Calculated properties

orthorhombic PtSi in Pnma, (001) surface, 6.0 Å film | PBE | density of states within about 0.2 eV of the Fermi level: 0.535 states/eV per atom
rhombohedral Sb(0001) surface in R3̄m, 7.4 Å film | LDA (remark: doubtful) | density of states within about 0.2 eV of the Fermi level: 0.100 states/eV per atom
NbMn(0 1 0) surface in Cmmm, 8.9 Å film | LDA | density of states within about 0.2 eV of the Fermi level: 1.161 states/eV per atom | spin polarisation near the Fermi level: -3.06 % | largest spin moment on one atom: 1.296 μB
C40 VSi2 in P6222 | RPBE | density of states within about 0.2 eV of the Fermi level: 0.574 states/eV per atom